O_i in amorphous InGaZnO4 with a low mass density of 4.75 g/cm³, site relaxing to an O–O peroxide dimer in the 0 charge state, with two Ga neighbors at 1.90 and 1.95 Å on one end, Zn at 2.07 Å and In at 2.33 Å on the other
functional: HSE06 (relaxed in HSE06)
remark: a learned potential made the glass; not checked against measurements, and a related check on crystals missed; the RPA puts such levels lower in energy; one site in one model
Ec − ε(0/2-): 1.10 eV